DFT results

formula	symmetry	functional	remark	longitudinal sound velocity vl (polycrystalline) [km/s]	transverse acoustic velocity vT in polycrystalline form [km/s]	Debye temperature from elastic wave velocities [K]
Mn3Ir	Pm-3m	SevenNet-0 (machine-learned potential)	doubtful: the cell is unstable against strain in DFT	6.371	2.815	413.3
CaCoS₆Sr₂	P2₁/c, no. 14	DFT (PBEsol)	-	4.645	2.337	282.7